YInHf2O7 [C2] by PBEsol (remark: doubtful: the cell and its end members may not have kept one structure) => energy relative to the composition-weighted average of In₂Hf₂O₇ and Y₂Hf₂O₇ in their C2/m forms 2.642 meV/atom